## wurtzite ZnO (space group P63mc), C on O's site, charge 0, spin 1, about C1 symmetry, nucleus: Zn with 3 O at 1.95 to 1.99 Å and 1 C at 2.04 Å, 2.04 Å from the atom with the most spin
PBEsol on HSE06 geometries results
remark: the isotropic part lacks core polarization
isotropic ⁶⁷Zn hyperfine coupling a: 30.1 MHz
axial ⁶⁷Zn hyperfine coupling b (A∥ = a + 2b): 6.25 MHz